DFT results

AlGaP2S6, sheet
functional: DFT (PBE)
ionization potential: 5.13 eV

indium monoselenide (InSe), ultrathin sheet
functional: PBE+D4
ionization potential: 5.95 eV